First-principles data

With rev-vdW-DF2, we obtain for a sheet of VSnS2Se2 in Pm (2 layers) a magnetic moment of 0.12 μB/atom. Calculations on the (101) surface of RbCo2Se2 in I4/mmm (3.7 Å film) with hybrid DFT (HSE06) yield a magnetic moment of 0.91 μB/atom.